DFT results

Calculations on orthorhombic Sc2Ga2Al in Fdd2 with DFT (r2SCAN) yield a field gradient Vzz (Sc) of -0.85 ×10²¹ V/m², a field gradient's asymmetry (Sc) of 0.72, a quadrupole coupling size (Sc) of 4.51 MHz, a highest NQR line (Sc) of 0.913 MHz, a field gradient Vzz (Ga) of 5.68 ×10²¹ V/m² and a field gradient's asymmetry (Ga) of 0.89.